First-principles data

formula; symmetry; functional; DOS near EF (about ±0.2 eV) [states/eV per atom]
Pd3S5Se; R3, no. 146; MS2; 0.249